* tetragonal Bi2Rb2O5 (P4/mmm, tetragonal): r²SCAN median-to-maximum ratio of the plasma frequencies along the three principal axes 1, avg. imaginary dielectric constant from band-to-band transitions (800–2500 nm) 0.2, average C_abs/V of a small sphere in water (λ = 700–1350 nm) 20.4 μm² per μm³, average C_abs/V of a small sphere in water (λ = 400–700 nm) 22.3 μm² per μm³
* cubic AlCuLi2 (F-43m, cubic): r²SCAN median-to-maximum ratio of the plasma frequencies along the three principal axes 1
* cubic MoKO3 (Pm-3m, cubic): r²SCAN median-to-maximum ratio of the plasma frequencies along the three principal axes 1, red-green coordinate a* minus yellow-blue coordinate b* 33
* RbHg2 (Imma): r²SCAN median-to-maximum ratio of the plasma frequencies along the three principal axes 0.98
* orthorhombic CoTiP (Pnma, orthorhombic): r²SCAN (remark: only rough, in a semimetal) median-to-maximum ratio of the plasma frequencies along the three principal axes 0.94
* perovskite MoCaO3: r²SCAN median-to-maximum ratio of the plasma frequencies along the three principal axes 0.17, avg. imaginary dielectric constant from band-to-band transitions (800–2500 nm) 4.6, average C_abs/V of a small sphere in water (λ = 700–1350 nm) 15.3 μm² per μm³, average C_abs/V of a small sphere in water (λ = 400–700 nm) 20.2 μm² per μm³
* trigonal Hf9Mg4Li2N14 (P-3m1, trigonal): r2SCAN+rVV10 median-to-maximum ratio of the plasma frequencies along the three principal axes 1
* cubic La4Si3 (I-43d, cubic), wavelength: 1064, thickness: 10: r²SCAN (remark: only rough, in a semimetal) median-to-maximum ratio of the plasma frequencies along the three principal axes 1
* trigonal Hf5Ca4N8 (P-3m1, trigonal): r2SCAN+rVV10 median-to-maximum ratio of the plasma frequencies along the three principal axes 1
* BaAu (Pm-3m): r²SCAN median-to-maximum ratio of the plasma frequencies along the three principal axes 1
* NaSnS2 (R-3m): r²SCAN median-to-maximum ratio of the plasma frequencies along the three principal axes 1, avg. imaginary dielectric constant from band-to-band transitions (800–2500 nm) 0.0, average C_abs/V of a small sphere in water (λ = 700–1350 nm) 10.4 μm² per μm³, average C_abs/V of a small sphere in water (λ = 400–700 nm) 3.4 μm² per μm³
* zinc-blende InSb (F-43m): r²SCAN (remark: only rough, in a semimetal) median-to-maximum ratio of the plasma frequencies along the three principal axes 1
* orthorhombic PtZrGe (Pnma, orthorhombic): r²SCAN (remark: only rough, in a semimetal) median-to-maximum ratio of the plasma frequencies along the three principal axes 0.84
* tetragonal Cu2BaAs2 (I4/mmm, tetragonal): r²SCAN median-to-maximum ratio of the plasma frequencies along the three principal axes 1, red-green coordinate a* minus yellow-blue coordinate b* -3
* rhombohedral YSrS2 (R-3m, rhombohedral): r²SCAN median-to-maximum ratio of the plasma frequencies along the three principal axes 1, avg. imaginary dielectric constant from band-to-band transitions (800–2500 nm) 3.6, average C_abs/V of a small sphere in water (λ = 700–1350 nm) 35.4 μm² per μm³, average C_abs/V of a small sphere in water (λ = 400–700 nm) 17.7 μm² per μm³
* cubic Ga2RuLi (Fm-3m, cubic): r²SCAN median-to-maximum ratio of the plasma frequencies along the three principal axes 1, avg. imaginary dielectric constant from band-to-band transitions (800–2500 nm) 27.8, average C_abs/V of a small sphere in water (λ = 700–1350 nm) 5.2 μm² per μm³, average C_abs/V of a small sphere in water (λ = 400–700 nm) 20.6 μm² per μm³